| crystal | case | functional | remark | isotropic ¹⁹⁵Pt hyperfine coupling a [MHz] |
|---|---|---|---|---|
| 4H-silicon carbide | Pt on the Si site, 4H polytype, charge 0, spin 1, on the hexagonal site of Si, about Cs symmetry, nucleus: Pt with 4 C at 2.03 to 2.09 Å, part of the defect and with the most spin | r²SCAN on HSE06 geometries | transition-metal guests' couplings missed their lab check; the ground state is unsure; much of the isotropic part may be the PAW potential's error; the orbital term is left out, and may be large; in a test radical the isotropic part was over 25% off the all-electron value | -463 |